crystal, symmetry, case, theory, remark, result
baddeleyite (ZrO2), -, "Ti_Zr–Ge_Zr, charge 0, atom: Ge with 6 O at 1.87 to 2.26 Å, part of the defect", DFT-r2SCAN, -, ground-state partial charge on germanium from Bader analysis 2.48 e
Ta2O5 (amorphous), -, "reaction Ta-O + HBr → Ta-Br + H-O of one molecule with one Ta-O bond, one site selected for a low-lying transition state and product, d(Ta–O) = 1.9 Å, ∠Ta–O–Ta = 147°, attacked Ta with 5 O neighbors, leaving O with 2 Ta", transition-state theory on r2SCAN+rVV10, not checked against measurements; a learned potential made the glass; the search is unsure in glasses with a metal; the attacked bond doesn't fully break; no tunnelling or back reaction, "decadic logarithm of the rate coefficient in s⁻¹ for a molecule in the site neighbouring the bond at 400 °C 11.1; log10 of the reaction rate per bond in s⁻¹ at 400 °C, in equilibrium with the gas at 1 bar 0.3; decadic logarithm of the rate coefficient in s⁻¹ for a molecule in the site neighbouring the bond at 900 °C 11.7; log10 of the reaction rate per bond in s⁻¹ at 900 °C, in equilibrium with the gas at 1 bar 2.4"
clean α-Al2O3(0001) surface, -, "surface Al atom (bonded to H and 3 O; 0.5 Å above the adsorbate-free surface's top heavy atom) beside the adsorbed product of the step SiH3* → SiH2* + H* (earlier: SiH3(NiPr2) dissociates at its bond to NiPr2), areal coverage of 0.73 per square nanometer", HSE06 ΔSCF on r2SCAN+rVV10 geometries, "its lab check passed, but had no case like this; the product may have lower forms", binding energy offset of the aluminum 2p3/2 photoemission peak from the substrate's own peak -1.24 eV
the reaction N2H4* → 2 NH2* on Ir(211) precovered with 1.8 CH2CHCH2 per nm², -, 1.09 nm² cell, r2SCAN+rVV10//rev-vdW-DF2, the same calculation in rev-vdW-DF2 missed its lab check on clean surfaces' barriers; any barrier to entering the layer is left out, "apparent activation barrier, referenced to the gas-phase reactant -1.45 eV"
wurtzite AlN, P6_3mc, "V_N–Be_Al, M_tot = 1 μ_B at q = +1, M_tot = 0 μ_B at q = 0", DFT-r2SCAN, this method missed its lab check, (0/1+) thermodynamic transition level above the valence band edge 1.24 eV; (0/1+) thermodynamic transition level below the conduction band edge 3.67 eV
cuprite Cu2O, -, "point defect S_i, at the lowest point of the migration energy curve", DFT-HSE06, a rival form or path lies close; the supercell may bias an open shell's anisotropy; depends on the cell's size; not checked against measurements, "algebraically smallest eigenvalue of Pij, the elastic dipole tensor, in the 0 charge state (positive if the crystal expands) 13.2 eV; middle principal value of the elastic dipole tensor Pij at q = 0 (positive = expands the crystal) 15.3 eV; highest principal component of the elastic dipole tensor, P_max (charge state 0, positive for expansion of the host) 16.9 eV"
reaction Ti(N(CH3)2)4* → Ti(CH3NCH2)(N(CH3)2)3* + H* on Si-terminated C54-TiSi2(111) precovered with 8.8 Si per nm², -, lateral cell area: 1.82 nm², optB88-vdW//rev-vdW-DF2, the same calculation in rev-vdW-DF2 missed its lab check on clean surfaces' barriers; the search may have missed a lower arrangement of the layer, "apparent activation barrier, referenced to the gas-phase reactant -0.70 eV"
amorphous In-Ga-Zn oxide (In:Ga:Zn = 1:3:6), -, "O atom (bonded to 1 Ga and 2 Zn; 2.77 Å from the defect) at an O vacancy holding one H (charge +1; as H on metal; the missing O was bonded to 1 Ga and 3 Zn; nearest metals Ga at 1.8 Å, Zn at 2.0 Å, Zn at 2.3 Å, Zn at 2.8 Å and Ga at 3.4 Å)", DFT-r2SCAN, "not checked against measurements; a learned potential made the glass; without the cell's charged background, about 0.2 eV higher per unit of positive charge; with the core hole its sign may differ", "ΔEB(O 1s, initial state) with respect to the pristine-film O average 0.09 eV; initial-state O 1s core-level shift (CLS) from the same atom's binding energy in the pristine structure 0.07 eV"
wurtzite AlN co-doped with Sr (12.5% of cation sites) and Si (12.5% of cation sites), -, "cell relaxed to zero stress, single Al36Sr6Si6N48 SQS, lowest-energy polarization inversion path found with no imposed uniformity, 48 f.u.", r2SCAN+rVV10, not checked against measurements, "energy barrier to polarisation reversal, ΔEb 58.9 meV per formula unit"
post-reaction complex of the ligand exchange WBr5 + Al(CH3)2Cl → WBr4Cl + Al(CH3)2Br in the gas phase, -, spin-1/2 state, ωB97X-D3(BJ), -, r(Al–Br) for the bond made in the reaction 2.45 angstrom; MBO(Al–Br) for the bond formed during the reaction 0.58
Cl dopant at the O site of amorphous In-Ga-O with cation ratio In:Ga = 1:1, -, O site originally coordinated by two Ga at 1.84 and 1.84 Å and one In at 2.18 Å, HSE06 (relaxed in HSE06), a learned potential made the glass; not checked against measurements; one site in one model, "Fermi level, counted upwards from the conduction band minimum, at which the ion takes two electrons and parts into a neutral O vacancy and a distant ion (charge +1) 0.81 eV"
amorphous In-Ga oxide (In:Ga = 3:1), -, "O atom (bonded to 4 In at 2.13 to 2.20 Å), defect-free, quenched sample 7", LAK on r2SCAN geometries, "such values missed their lab check; a learned potential made the glass; the sign means little, as η is near 1", C_Q (e²qQ/h) of ¹⁷O 1.12 MHz
reaction Cu(hfac)2* + H* → Cu(hfac)* + Hhfac* on Al/Cu-terminated θ-CuAl2(101), -, "Hhfac: hexafluoroacetylacetone (enol), hfac: hexafluoroacetylacetonate", harmonic transition-state theory on r2SCAN+rVV10//rev-vdW-DF2, "the same calculation in rev-vdW-DF2 missed its lab check on barriers; a bond is so stretched that an adsorbate may be little more than its pieces; the barrier may be far too high, as the path may not begin at the reactant's lowest pose; only an estimate, as no saddle converged", "200 °C forward rate constant per site at unit coverages, log10(k/s⁻¹) -2.8; 300 °C forward rate constant per site at unit coverages, log10(k/s⁻¹) 0.1; 400 °C forward rate constant per site at unit coverages, log10(k/s⁻¹) 2.1"
amorphous In-Ga-Zn oxide (In:Ga:Zn = 5:1:3), -, "O atom (bonded to 2 In and 1 Zn; to 3 In and 1 Zn without the defect; 3.06 Å from the defect) at interstitial H (charge -1; as a hydroxyl; nearest metals In at 2.5 Å, In at 2.6 Å, In at 2.6 Å, Ga at 2.7 Å and Zn at 3.0 Å)", DFT-r2SCAN, "not checked against measurements; a learned potential made the glass; it may ionize in a larger cell; metals trap two of the electrons, and in HSE06 such forms are almost never as stable as charge +1; without the cell's charged background, about 0.2 eV higher per unit of positive charge; with the core hole its sign may differ", "ΔEB(O 1s, initial state) with respect to the pristine-film O average -0.07 eV; initial-state O 1s core-level shift (CLS) from the same atom's binding energy in the pristine structure -0.25 eV"
"heavily gallium-doped InP (F-43m, 1.2×10²¹ dopant atoms/cm³ on 6.25% of the indium sites)", -, "without spin-orbit coupling, r2SCAN+rVV10 cell size and shape kept as before doping, periodically spaced neutral dopants", TASK on r2SCAN geometries, the same calculation in HSE06 missed its lab check, calculated ΔEg on doping (host-like band edges) -0.048 eV
amorphous In-Ga-Zn oxide (In:Ga:Zn = 1:4:1), -, "Zn atom (neighbours O at 1.99, 2.07, 2.11 and 2.49 Å; H at 1.72 Å; nearest metal Ga at 2.93 Å; 1.72 Å from the defect) at an O vacancy holding two H (charge +2; as one H on metal and a hydroxyl; the missing O was bonded to 1 In, 1 Ga and 1 Zn; nearest metals Ga at 2.1 Å, Zn at 2.2 Å, In at 2.7 Å, Ga at 2.8 Å and Zn at 3.1 Å)", r2SCAN ΔSCF, "not checked against measurements; a learned potential made the glass; without the cell's charged background, about 0.2 eV higher per unit of positive charge", Zn 2p core-level binding energy shift relative to the Zn average in the defect-free film 1.02 eV